Calculated properties

Compound, Symmetry, System, Method, Result
Mn3FeNi4, #123, -, TASK, electronic DOS in a window of about ±0.2 eV centered on the Fermi energy 0.481 states/eV per atom; spin polarisation of the electronic states near the Fermi level -45.83 %; largest atomic spin magnetic moment 3.862 Bohr magnetons
V2CrSi6, C222, +3% biaxial strain in the (100) plane, OFR2, electronic DOS in a window of about ±0.2 eV centered on the Fermi energy 0.625 states/eV per atom
CoNi2InSb, #156, -, vdW-DF-cx, electronic DOS in a window of about ±0.2 eV centered on the Fermi energy 0.819 states/eV per atom
Hf4AuCdC2, #187, -, TPSS, electronic DOS in a window of about ±0.2 eV centered on the Fermi energy 0.545 states/eV per atom